According to DFT (r2SCAN), HfZrO4 (Pmn21) (at 20 GPa) has a CBM effective mass of 0.69 m_e. According to DFT (r2SCAN), germanium disulfide (GeS$_2$) (Pa$\bar{3}$) (remark: doubtful: it includes the strain energy of another functional's geometry) has a ΔE (vs. P42/nmc phase) of 419.8 meV atom⁻¹. According to vdW-DF, Hf3TiN4 (Pmm2) (-0.75% uniaxial strain along [001]) has a calculated band gap of 0.00 eV. At the SCAN level, lanthanum yttrium oxide (LaYO$_3$) (P3m1) (+1.5% [0001] uniaxial strain, lateral dimensions fixed) shows a CBM effective mass of 1.00 m_e. According to GW (G₀W₀@PBE), cubic perovskite calcium stannate has a calculated direct band gap of 4.995 eV. At the DFT-PBEsol level, magnesium oxide (MgO) (F$\bar{4}$3m) shows a calculated band gap of 3.69 eV. In experiments on MgO (Fm-3m), the band gap is 7.83 eV. At the DFT-PBEsol level, CuZr$_3$ (Pm$\bar{3}$m) (-1% axial strain in the [111] direction) shows a density of states N(E) averaged over approximately E$_F$ ± 0.2 eV of 1.201 states/eV per atom, an average band velocity magnitude at E$_F$ of 3.023 10⁵ m/s, an elastic strain energy of 0.505 meV atom⁻¹ and a stress along the uniaxial loading direction (positive for tension) of -0.851 GPa. According to DFT-PBEsol, Cd2SeSO8 (Amm2, #38) has a mean atomic volume of 13.7 Å³/atom. According to PET-OMat-S (machine-learned potential), zinc-blende aluminum phosphide (F$\bar{4}$3m) has a mean atomic volume of 20.9 Å³/atom. According to DFT (r2SCAN), cubic PTO (Pm$\bar{3}$m) (relaxed from Pm-3m) (remark: doubtful: it includes the strain energy of another functional's geometry) has a formation enthalpy of -2.50 eV/atom. In the lab, PbTiO3 (macedonite, P4mm) shows a formation enthalpy of -1198.7 kJ/mol, or -2.4847 eV/atom (298.15 K). According to DFT-PBE, Li5Sb (R32) has a lowest optical-branch frequency at the BZ center (negative for an imaginary mode) of 118.5 1/cm. At the GFN1-xTB (tight binding) level, AlB$_3$N$_4$ (R3m) (P = 3 GPa) shows a CBM effective mass of 1.76 m_e.